Simulation summary

rev-vdW-DF2 gives *Al(CH<sub>3</sub>)ClF → *AlClF + *CH<sub>3</sub> on the Al-terminated (110) facet of Al<sub>3</sub>Ta (remark: this method missed its lab check) an activation energy (E<sub>a</sub>) relative to the adsorbed reactant state of 0.87 eV and a saddle-point energy with respect to the gaseous reactant of -1.18 eV.